First-principles data

Compound	Method	Areal excess volume [Å]
47° (1 -1 0)/(-1 -5 2) asymmetric grain boundary in θ-CuAl2	DFT-r2SCAN	-0.02